Simulation summary

Formula	System	Functional	Remark	Result
amorphous Si3N4 with 4.3×10¹⁴ cm⁻² NH2 and 4.3×10¹⁴ cm⁻² NH	HfCl4 adsorbed on a full inhibitor layer of dichlorodimethylsilane (bound by SiMe2Cl2 + H* → SiC2H6Cl* + HCl; 2.6 per nm²), 1.16 nm² cell	transition-state theory on ωB97M-V//r2SCAN+rVV10	not checked against measurements; one patch of a glass that a learned potential made; the slab has a lower form; with estimated vibrations	Arrhenius activation energy of molecular desorption (250 °C) 0.80 eV; log10 of the rate constant of molecular desorption in s⁻¹ (150 °C) 10.0; log10 of the rate constant of molecular desorption in s⁻¹ (250 °C) 11.8; log10 of the rate constant of molecular desorption in s⁻¹ (350 °C) 13.1
non-crystalline Al2O3 with 7.2 surface OH groups per square nanometer	Mo(CO)6 adsorbed on a full inhibitor layer of benzenethiol (bound by PhSH + OH* → C6H5S* + H2O; 2.7 per nm²), less one molecule per cell,, 1.11 nm² cell	transition-state theory on HSE06-D3(BJ)//r2SCAN+rVV10	not checked against measurements; a better pose may have been missed; one patch of a glass that a learned potential made; the slab has a lower form; with estimated vibrations	Arrhenius activation energy of molecular desorption (250 °C) 0.68 eV; log10 of the rate constant of molecular desorption in s⁻¹ (150 °C) 9.5; log10 of the rate constant of molecular desorption in s⁻¹ (250 °C) 11.0; log10 of the rate constant of molecular desorption in s⁻¹ (350 °C) 12.1
non-crystalline SiO2 with 4.1 surface OH groups per square nanometer	Mo(CO)6 adsorbed on a full inhibitor layer of butylphosphonic acid (bound by BuPO3H2 + OH* → PC4H10O3* + H2O; 3.4 per nm²), less one molecule per cell,, 1.45 nm² cell	transition-state theory on HSE06-D3(BJ)//r2SCAN+rVV10	not checked against measurements; one patch of a glass that a learned potential made; the slab has a lower form; with estimated vibrations	Arrhenius activation energy of molecular desorption (250 °C) 0.79 eV; log10 of the rate constant of molecular desorption in s⁻¹ (150 °C) 7.0; log10 of the rate constant of molecular desorption in s⁻¹ (250 °C) 8.8; log10 of the rate constant of molecular desorption in s⁻¹ (350 °C) 10.0
non-crystalline HfO2 with 6.7 surface OH groups per square nanometer	MoO2Cl2 adsorbed, 1.19 nm² cell	transition-state theory on HSE06-D3(BJ)//r2SCAN+rVV10	not checked against measurements; one patch of a glass that a learned potential made	Arrhenius activation energy of molecular desorption (250 °C) 1.77 eV; log10 of the rate constant of molecular desorption in s⁻¹ (150 °C) -2.8; log10 of the rate constant of molecular desorption in s⁻¹ (250 °C) 1.3; log10 of the rate constant of molecular desorption in s⁻¹ (350 °C) 4.0; log10 of the rate constant of molecular desorption in s⁻¹ (450 °C) 5.9
clean ruthenium (0001) surface	tetrakis(tert-butoxo)hafnium adsorbed, 1.57 nm² cell	transition-state theory on r2SCAN+rVV10	-	Arrhenius activation energy of molecular desorption (250 °C) 2.95 eV; log10 of the prefactor of molecular desorption in s⁻¹ (250 °C) 22.7; log10 of the rate constant of molecular desorption in s⁻¹ (150 °C) -12.5; log10 of the rate constant of molecular desorption in s⁻¹ (250 °C) -5.8; log10 of the rate constant of molecular desorption in s⁻¹ (350 °C) -1.2; log10 of the rate constant of molecular desorption in s⁻¹ (450 °C) 2.0
clean tungsten (110) surface	tetrakis(tert-butoxo)hafnium adsorbed, 1.48 nm² cell	transition-state theory on r2SCAN+rVV10	-	Arrhenius activation energy of molecular desorption (250 °C) 3.45 eV; log10 of the prefactor of molecular desorption in s⁻¹ (250 °C) 24.3; log10 of the rate constant of molecular desorption in s⁻¹ (150 °C) -16.8; log10 of the rate constant of molecular desorption in s⁻¹ (250 °C) -8.9; log10 of the rate constant of molecular desorption in s⁻¹ (350 °C) -3.6; log10 of the rate constant of molecular desorption in s⁻¹ (450 °C) 0.2
hydroxylated m-ZrO2(-111) surface (4.5 bridging OH/nm²)	H2O adsorbed on a full inhibitor layer of bis(dimethylamino)dimethylsilane (bound by SiMe2(NMe2)2 + H* → SiC4H12N* + C2H7N; 2.3 per nm²), 1.33 nm² cell	transition-state theory on r2SCAN+rVV10	this method missed its lab check on layers' densities and losses	Arrhenius activation energy of molecular desorption (250 °C) 0.95 eV; log10 of the prefactor of molecular desorption in s⁻¹ (250 °C) 16.6; log10 of the rate constant of molecular desorption in s⁻¹ (150 °C) 5.3; log10 of the rate constant of molecular desorption in s⁻¹ (250 °C) 7.5; log10 of the rate constant of molecular desorption in s⁻¹ (350 °C) 8.9; log10 of the rate constant of molecular desorption in s⁻¹ (450 °C) 10.0
clean copper (111) surface	tricarbonyl(trimethylenemethane)ruthenium adsorbed on a full inhibitor layer of methanethiol (bound by MeSH → CH3S* + ½ H2; 6.1 per nm²), less one molecule per cell,, 1.48 nm² cell	transition-state theory on r2SCAN+rVV10	not checked against measurements; with estimated vibrations	Arrhenius activation energy of molecular desorption (250 °C) 0.70 eV; log10 of the prefactor of molecular desorption in s⁻¹ (250 °C) 17.6; log10 of the rate constant of molecular desorption in s⁻¹ (150 °C) 9.1; log10 of the rate constant of molecular desorption in s⁻¹ (250 °C) 10.8; log10 of the rate constant of molecular desorption in s⁻¹ (350 °C) 11.8
non-crystalline TiO2 with 4.1 surface OH groups per square nanometer	bis(ethylcyclopentadienyl)ruthenium adsorbed on a full inhibitor layer of ethanol (bound by EtOH + OH* → C2H5O* + H2O; 4.1 per nm²), less one molecule per cell,, 1.46 nm² cell	transition-state theory on rev-vdW-DF2//r2SCAN+rVV10	not checked against measurements; one patch of a glass that a learned potential made; with estimated vibrations	Arrhenius activation energy of molecular desorption (250 °C) 0.56 eV; log10 of the rate constant of molecular desorption in s⁻¹ (150 °C) 11.5; log10 of the rate constant of molecular desorption in s⁻¹ (250 °C) 12.8
bare Mo(110)	MoCl5 adsorbed on a full inhibitor layer of trimethoxy(phenyl)silane (bound by SiPh(OMe)3 → SiC9H13O3* + ½ H2; 1.3 per nm²), less one molecule per cell,, 1.54 nm² cell	transition-state theory on rev-vdW-DF2//r2SCAN+rVV10	not checked against measurements; a better pose may have been missed; the adsorbed precursor is ionized, so this holds only at about one per cell; with estimated vibrations	Arrhenius activation energy of molecular desorption (400 °C) 0.85 eV; log10 of the rate constant of molecular desorption in s⁻¹ (250 °C) 8.6; log10 of the rate constant of molecular desorption in s⁻¹ (400 °C) 10.5; log10 of the rate constant of molecular desorption in s⁻¹ (550 °C) 11.6
clean TiN(100)	WF6 adsorbed on a full inhibitor layer of acetic acid (bound by AcOH → C2H3O2* + ½ H2; 5.6 per nm²), less one molecule per cell,, 1.78 nm² cell	transition-state theory on rev-vdW-DF2//r2SCAN+rVV10	not checked against measurements; with estimated vibrations	Arrhenius activation energy of molecular desorption (400 °C) 1.84 eV; log10 of the rate constant of molecular desorption in s⁻¹ (250 °C) 0.2; log10 of the rate constant of molecular desorption in s⁻¹ (400 °C) 4.1; log10 of the rate constant of molecular desorption in s⁻¹ (550 °C) 6.6
Cu2O(100) with 5.6 bridging OH/nm² (model of native copper oxide)	methoxo(methyl)bis(methylcyclopentadienyl)hafnium adsorbed, 1.43 nm² cell	transition-state theory on rev-vdW-DF2//r2SCAN+rVV10	not checked against measurements	Arrhenius activation energy of molecular desorption (250 °C) 0.83 eV; log10 of the rate constant of molecular desorption in s⁻¹ (150 °C) 9.6; log10 of the rate constant of molecular desorption in s⁻¹ (250 °C) 11.6; log10 of the rate constant of molecular desorption in s⁻¹ (350 °C) 12.8
bare Co(0001)	bis(ethylcyclopentadienyl)ruthenium adsorbed on a full inhibitor layer of (dimethylamino)trimethylsilane (bound by SiMe3(NMe2) → SiC5H14N* + ½ H2; 2.0 per nm²), 1.47 nm² cell	transition-state theory on r2SCAN+rVV10	not checked against measurements; with estimated vibrations	Arrhenius activation energy of molecular desorption (250 °C) 0.78 eV; log10 of the prefactor of molecular desorption in s⁻¹ (250 °C) 18.2; log10 of the rate constant of molecular desorption in s⁻¹ (150 °C) 9.0; log10 of the rate constant of molecular desorption in s⁻¹ (250 °C) 10.8; log10 of the rate constant of molecular desorption in s⁻¹ (350 °C) 11.9